Simulation summary

| Formula | Symmetry | Method | Heat of formation [eV per atom] |
|---|---|---|---|
| Sc₃Co₂In₃ | No. 189 | DFT (r2SCAN) | -0.37 |
| Ag₃Cd₂Cl₈ | No. 12 | r2SCAN+rVV10 | -0.97 |
| Ba₅Bi₂OTe | No. 123 | r2SCAN+rVV10 | -1.78 |
| PtAuF6 | P-1 | DFT (r2SCAN) | -1.31 |
| Y₃TaRu₄ | No. 123 | DFT (r2SCAN) | -0.38 |
| Ni₅IrZn₄ | No. 123 | DFT (r2SCAN) | -0.18 |
| C₃₆H₂₉N₃O₈ | No. 1 | r2SCAN+rVV10 | -0.21 |
| Rb2Pb2Si2O7 | P-3m1 | DFT (r2SCAN) | -2.33 |
| V4CNS2 | P-3m1 | DFT (r2SCAN) | -0.99 |
| La₄N₂Te₃ | No. 62 | r2SCAN+rVV10 | -1.93 |
| TiRuPtGa | I-4m2 | DFT (r2SCAN) | -0.82 |
| K₂LiNiCl₆ | No. 166 | r2SCAN+U | -1.57 |